[r2SCAN meta-GGA] H at the Σ3 (111)[1-10] symmetric tilt grain boundary (coherent twin) in fcc Cu, 1.51 solute atoms per nm² (remark: this method missed its lab check; the solute's site lies off the boundary plane): minimum segregation energy over all sites, relative to the most stable bulk Cu site (negative if bound) = -0.01 eV
[ωB97M-V//ωB97X-D3(BJ)] gas-phase dissociation Zn(iPr)2 → Zn(iPr) + iPr (remark: not checked against measurements): bond dissociation energy at 0 K = 2.52 eV
[a collision-limit estimate on ωB97M(2)//PBE0-D3(BJ)] gas-phase reaction AlMeCl2(NHMe2) → AlMeCl2 + HNMe2 (remark: not checked against measurements): log10(k∞,max/s⁻¹) at 200 °C = 1.4, log10(k∞,max/s⁻¹) at 300 °C = 4.4, log10(k∞,max/s⁻¹) at 400 °C = 6.4
[r²SCAN+rVV10] amorphous SiO2 with 4.1 OH per nm², reaction OH* + AcOH → OAc* + H2O (AcOH = acetic acid), 1.45 nm² cell (remark: one patch of a glass that a learned potential made; the slab has a lower form): Bader charge on the reacting Si atom in the transition state = 3.36 e, Bader charge on the reacting H atom in the transition state = 0.66 e
[HSE06 hybrid DFT] monoclinic HfO2 (P21/c), Al on Hf's site, charge 0, spin 1/2, about C1 symmetry, nucleus: O with 1 Al at 1.85 Å and 2 Hf at 2.03 to 2.13 Å, 2.65 Å from the atom with the most spin (remark: a lower, rearranged state exists): ¹⁷O isotropic hyperfine coupling constant = -6.99 MHz, uniaxial hyperfine constant b of the oxygen-17 nucleus (A∥ = a + 2b) = -6.14 MHz, electric quadrupole interaction constant eQV_zz/h of O-17 = -1.11 MHz, asymmetry parameter η = 0.45, spin density integrated over the atom's Voronoi cell = 0.033 electrons, s contribution to the site's PAW-sphere spin magnetisation = 0.001 electrons
[CCSD(T)//ωB97X-D3(BJ)] bimolecular gas-phase addition step BH3 + MoOCl4 → MoH(BH2O)Cl4 (remark: not checked against measurements; a species has a lower, rearranged form): ΔH of reaction at 298 K = -20.0 kJ mol⁻¹
[LAK on r²SCAN geometries] amorphous In-Ga-Zn oxide (In:Ga:Zn = 2:1:1), O atom (bonded to 2 In and 1 Ga; 3.90 Å from the defect) at interstitial H (charge -1; as a hydroxyl; nearest metals Ga at 2.5 Å, Ga at 2.6 Å, In at 2.8 Å, Ga at 3.1 Å and Ga at 3.1 Å) (remark: such values missed their lab check; a learned potential made the glass; it may ionize in a larger cell; metals trap two of the electrons, and in HSE06 such forms are almost never as stable as charge +1; includes a lasting rearrangement of the glass): NQCC C_Q for ¹⁷O = 4.80 MHz
[transition-state theory on RPBE//r²SCAN+rVV10] hydrogen-passivated silicon (001) 2×1 surface with one buried C atom just under the reaction site, reaction BH3(g) + H* → BH2* + H2(g) (exchange with a surface group; the two bonds swap partners) at a surface Si atom, 2.36 nm² supercell (remark: not checked against measurements; a barrierless path may exist; a higher saddle may lie on the way; the saddle covers only a later part of the step; the saddle may be that of another motion): log₁₀ of the rate of crossing the barrier from the gas, per free site, in s⁻¹, at p = 1 Torr and T = 400 °C = 3.3, log₁₀ of the rate of crossing the barrier from the gas, per free site, in s⁻¹, at p = 1 Torr and T = 600 °C = 3.9
[r²SCAN-D4//ωB97X-D3(BJ)] gas-phase dissociation Hf(NH2)(NMe2)3 → Hf(NMe2)3 + NH2 (remark: not checked against measurements): bond dissociation energy at 0 K = 4.40 eV
[HSE06 hybrid DFT] one added water molecule (whole or as two hydroxyls) in amorphous InGaZnO4 of low density (4.75 g/cm³), at a site beside a void where it rests at charge 0 as two hydroxyls, with O bonded to Zn at 2.08 Å, Zn at 2.13 Å, Zn at 2.16 Å, and O bonded to Zn at 1.99 Å, In at 2.12 Å (remark: a learned potential made the glass; not checked against measurements, and a related check on crystals missed; one site in one model): E(2 OH) − E(intact molecule) = -1.04 eV
[PBE0-D3(BJ)//ωB97X-D3(BJ)] SiF4 + HI → SiF3I + HF (gas-phase protonolysis) (remark: the same calculation in ωB97M-V missed its lab check on activation energies): enthalpy of the singlet transition state relative to the separated reactants at 298 K = 161.8 kJ mol⁻¹
[HSE06 on r²SCAN geometries] amorphous In-Ga-Zn-O (In:Ga:Zn = 2:3:1), O atom (bonded to 3 Ga and 1 Zn; 3.50 Å from the defect) at an O vacancy (charge 0; the missing O was bonded to 1 In and 2 Ga; nearest metals Ga at 1.5 Å, Ga at 1.5 Å, In at 2.3 Å, Ga at 2.7 Å and Ga at 3.5 Å) (remark: such values missed their lab check; a learned potential made the glass): NQCC C_Q for ¹⁷O = 2.66 MHz